At the harmonic transition-state theory on rev-vdW-DF2 level, decomposition of surface-bound BH2OC(CH3)(CHC(CH3)(O)) to adsorbed acetylacetonate and adsorbed BH2 on rhodium (111) (acac: acetylacetonate) (remark: this method missed its lab check on barriers; a lower, chelated state may have been missed) shows a base-10 logarithm of the forward reaction rate constant in s⁻¹ at 200 °C of 6.8, a base-10 logarithm of the forward reaction rate constant in s⁻¹ at 300 °C of 7.9 and a base-10 logarithm of the forward reaction rate constant in s⁻¹ at 400 °C of 8.6.
According to harmonic transition-state theory on rev-vdW-DF2, the reaction HI* → H* + I* on Ru(0001) precovered with 1.3 dmbd per nm² (1.59 nm² cell, dmbd: 2,3-dimethylbutadiene) (remark: this method missed its lab check on clean surfaces' barriers) has a base-10 logarithm of the forward reaction rate constant in s⁻¹ at 200 °C of 11.5, a base-10 logarithm of the forward reaction rate constant in s⁻¹ at 300 °C of 11.7, a base-10 logarithm of the forward reaction rate constant in s⁻¹ at 400 °C of 11.9 and a log10 of the reverse rate constant in s⁻¹ at 300 °C, per site at unit coverages of -7.9.
According to harmonic transition-state theory on r²SCAN+rVV10//rev-vdW-DF2, the reaction Ir(C2H4)2(acac)* + O* → Ir(C2H4)2* + CH3C(O)2CHC(CH3)O* on Ir(211) precovered with 7.7 O per nm² (1.82 nm² cell, acac: acetylacetonate) (remark: the same calculation in rev-vdW-DF2 missed its lab check on clean surfaces' barriers; the barrier may be too high, as the path starts above the reactants' lowest state; the path may rise further; only an estimate, as no saddle converged; may be too fast, as any rise to the separated fragments isn't counted) has a lg(kf/s⁻¹) at 200 °C, site-normalised, unit coverages of -13.0, a lg(kf/s⁻¹) at 300 °C, site-normalised, unit coverages of -8.8 and a lg(kf/s⁻¹) at 400 °C, site-normalised, unit coverages of -5.8.
At the harmonic transition-state theory on RPBE//rev-vdW-DF2 level, the reaction chd* → cyclo[CH2CHCHCHCHCH]* + H* on Mo(110) precovered with 2.3 acac per nm² (1.75 nm² cell, acac: acetylacetonate, chd: 1,3-cyclohexadiene) (remark: the layer has a lower arrangement that the search missed; may be too fast, as any rise to the separated fragments isn't counted; the reactant is unbound in this method, so this means little) shows a base-10 logarithm of the forward reaction rate constant in s⁻¹ at 200 °C of 10.2, a base-10 logarithm of the forward reaction rate constant in s⁻¹ at 300 °C of 10.7 and a base-10 logarithm of the forward reaction rate constant in s⁻¹ at 400 °C of 11.0.